First-principles data

formula	symmetry	case	method	surface formation energy [J m-2]
Ga4AlP4As	I-4m2, #119	(100) face, 7.8 Å thick	GGA-PBEsol	0.85